Computed values

At the r2SCAN level, RuTeSe in Fdd2 shows a closest Ru–Se contact distance of 2.50 Å and a closest Ru–Te contact distance of 2.60 Å.